compound; symmetry; system; functional; remark; result; experiment
In2GaPAs2; Cm; uniaxially strained by -0.5% along [001]; PBEsol; -; average volume per atom 25 Å³/atom; -
CoCu; R-3m; -; PBEsol; -; average volume per atom 11 Å³/atom; -
3C-SiC; F-43m; +3% uniaxial strain along [110], other dimensions held; Vashishta (force field); -; lowest optical-branch frequency at the BZ center (negative for an imaginary mode) 810.1 1/cm; -
ordered PbS0.5Se0.5; R-3m; -; PBE; without LO-TO splitting; maximum zone-center phonon frequency (no LO-TO splitting) 182 1/cm; -
Se; P3_121; +3% biaxial strain parallel to (0001); PBE+D3(BJ); without LO-TO splitting; maximum zone-center phonon frequency (no LO-TO splitting) 208 1/cm; unstrained Se (trigonal, P3121): highest zone-centre phonon = 237 cm⁻¹ (A1 mode, Raman scattering)
SnSi2; P3m1; using the GeSi2 cell parameters; rev-vdW-DF2; -; DOS within ~0.4 eV of E_F 0.088 states/eV per atom; -
PdIrSi2; P21/m; -; LDA; -; heat of formation -0.7 eV per atom; -
HgMgSeTe; P4/mmm; -; PET-OMat-S (machine-learned potential); -; average volume per atom 26 Å³/atom; -